Calculated properties

r2SCAN+rVV10 gives hydroxylated monoclinic HfO2(001) (7.6 bridging OH per nm²) with adsorbed Cl2 (molecular adsorption, coverage 0.95 nm⁻²) a shortest interfacial Cl-Hf bond, adsorbate Cl to substrate Hf of 2.80 Å, a shortest O-H···Cl hydrogen bond length, from surface H to acceptor Cl of 2.30 Å and a largest change in chlorine-chlorine bond length on adsorption of 0.085 Å.